{"formula": "single V atom on freestanding GaSe monolayer with one Se vacancy in the top Se layer", "case": "where it lands from above, in a periodic sheet of 63 atoms", "xc": "HSE06+rVV10 on r2SCAN+rVV10 geometries", "highest occupied eigenvalue aligned to the electrostatic vacuum potential on the atom's side [eV]": -5.26, "LUMO level, with the atom-side vacuum level as zero [eV]": -3.82}
{"formula": "In2O3 (amorphous)", "case": "O atom (neighbours In at 2.07 Å (which has 4 O), In at 2.11 Å (5 O), In at 2.14 Å (5 O); 2.1 Å from the defect) at an O vacancy (charge +2; the missing O was bonded to 4 In; nearest metals In at 2.2 Å, In at 2.6 Å, In at 2.7 Å, In at 2.8 Å and In at 3.6 Å)", "xc": "r2SCAN with a full core hole", "remark": "such values missed their lab check; a learned potential made the glass; includes a lasting rearrangement of the glass", "O K-edge XANES onset shift (same atom, with defect minus without) [eV]": 0.22, "O K-edge absorption centroid shift relative to the same atom without the defect [eV]": -0.20}
{"formula": "alpha-Al2O3", "sg": "R-3c", "case": "Zn on Al's site next to Zn on Al's site, charge -1, spin 1/2, about C1 symmetry, nucleus: O with 3 Al at 1.82 to 1.95 Å and 1 Zn at 2.15 Å, 2.78 Å from the atom with the most spin", "xc": "r2SCAN on HSE06 geometries", "remark": "HSE06, which gave the structure, may spread the hole too far; the sign means little, as η is near 1", "¹⁷O quadrupole coupling constant [MHz]": 1.59}
{"formula": "the reaction RhCp(CO)2* → RhCp(CO)* + CO* on Rh(211) precovered with 1.7 (Cp) per nm²", "case": "1.78 nm² cell", "xc": "harmonic transition-state theory on rev-vdW-DF2", "remark": "this method missed its lab check on clean surfaces' barriers; the layer rearranges into a higher form than its reference, and a lower one may exist; the search may have missed a lower arrangement of the layer; may be too fast, as any rise to the separated fragments isn't counted", "log10 of the reactive uptake coefficient at 300 °C, excluding site blocking by the layer": 0.0}
{"formula": "C", "sg": "Fd-3m", "case": "substitutional Ge next to a native C interstitial, in its lowest form at each charge", "xc": "DD-r2SCAN", "remark": "the spin is unsure", "algebraically smallest eigenvalue of Pij, the elastic dipole tensor, in the 0 charge state (positive if the crystal expands) [eV]": 43.7, "middle principal value of the elastic dipole tensor Pij at q = 0 (positive = expands the crystal) [eV]": 48.6, "maximum eigenvalue of the elastic dipole tensor Pij for q = 0 (positive = expansive) [eV]": 95.2}
{"formula": "SiH2Cl2* → SiH2Cl* + Cl* on Si-terminated PtSi(011) (b < a < c) with 17.7 Pt nm⁻² preadsorbed", "case": "1.58 nm² cell", "xc": "harmonic transition-state theory on rev-vdW-DF2", "remark": "this method missed its lab check on clean surfaces' barriers; an adsorbed state may be short-lived; it may split as it lands; the path may rise further; only an estimate, as no saddle converged; further bonds break past the saddle", "lg(k_fwd/s⁻¹) at 200 °C": 11.3, "lg(k_fwd/s⁻¹) at 300 °C": 11.5, "lg(k_fwd/s⁻¹) at 400 °C": 11.6}
{"formula": "Ta_4 cluster on 1L-MoSe2", "case": "lowest heaped or upright form", "xc": "r2SCAN+rVV10", "r_min(Ta-Ta) within the cluster [Å]": 2.63, "closest contact with a surface Se atom [Å]": 2.45, "overall charge state of the cluster from Bader charge analysis [e]": 2.26, "sum of the Hirshfeld spin moments of the cluster atoms [μB]": 0.1, "adhesion energy of the cluster to the support, without cluster relaxation energy (positive = attractive) [eV]": 4.86}
{"formula": "ZnMgSe2", "sg": "P-4m2", "case": "interstitial Mn atom, an ordered alloy, with the pure elements as reservoirs", "xc": "rev-vdW-DF2 with HSE06 band edges", "remark": "a lower state may be missing; not checked against measurements", "defect formation enthalpy with the Fermi energy at midgap [eV]": 1.48, "favoured charge state with the Fermi energy at the middle of the band gap [e]": 2}